Simulation summary

When SnGeO4 (P21/c) (+1% biaxial strain in the (001) plane) is calculated with DFT-PBEsol, the E_strain is 1.907 meV/atom and the half-trace of the in-plane stress tensor (compression negative) is 3.155 GPa.

Experimentally, Zr (P63/mmc) has a = 3.23 Å (hexagonal) and a density of 6.506 g/cm³ (hexagonal, 293 K). We ran DFT-PBE on α-zirconium and found that its unit cell dimension a is 3.234 angstrom, its lattice parameter c is 5.175 angstrom, its density is 6.463 g/cc, its average nearest-neighbor distance is 3.191 angstrom and its min. NN distance for Zr is 3.191 angstrom.

We ran DFT-PBEsol on beta-Si3N4 (P63/m) (started as P63) and found that its total energy with respect to the P63/m structure is 0.00 meV/atom.

In experiments on Cu3Pd (Pm-3m), a = 3.662 Å (α', ordered Cu3Au type). We ran DFT-PBEsol on Cu3Au-type Cu3Pd and found that its density is 10.08 g/cc, its average nearest-neighbor distance is 2.586 angstrom, its unit cell dimension a is 3.657 angstrom and its Cu-site bond length averaged over the 12 nearest neighbours is 2.586 angstrom.

When tetragonal Pb3 S7 Ti2 (I4/mmm) is calculated with PET-OMat-S (machine-learned potential), the wavenumber of the lowest-lying optical phonon at the Brillouin zone centre (negative if imaginary) is -147.1 cm-1.

We ran DFT-PBE on GaAlN2O8 (C2) (-0.8% biaxial strain in the (001) plane) and found that its d_max from Ga to its first coordination shell is 1.928 angstrom and its strain perpendicular to the (001) plane is 0.586 %.

We ran DFT-PBE on hexagonal Re1 S8 Ti2 W1 (P-6m2) and found that its maximum spin magnetic moment on a single atom is 0.371 Bohr magnetons.

When B3PAs2 (Imm2) (+0.8% biaxial strain in the (100) plane) is calculated with GFN1-xTB (tight binding), the wavenumber of the lowest-lying optical phonon at the Brillouin zone centre (negative if imaginary) is 171.7 cm-1.

When monoclinic Cd2 O4 S1 (P2/c) is calculated with SevenNet-l3i5 (machine-learned potential) (remark: doubtful: it relaxed to a cell whose proportions differ from the given one's by over 8%), the wavenumber of the lowest-lying optical phonon at the Brillouin zone centre (negative if imaginary) is 25.97 cm-1.

When tetragonal Cl3 O1 Sb1 (P42/mnm) (at 1.5 GPa) is calculated with r2SCAN+rVV10, the orientationally averaged effective hole mass (harmonic average) is 2.149 m_0.

When orthorhombic Al1 Bi1 Ga1 N1 (Pmm2) is calculated with DFT-PBEsol, the wavenumber of the lowest-lying optical phonon at the Brillouin zone centre (negative if imaginary) is 68.79 cm-1.

We ran DFT-PBEsol on YAl3N4 (P3m1) and found that its volume is 12.1 Å³/atom.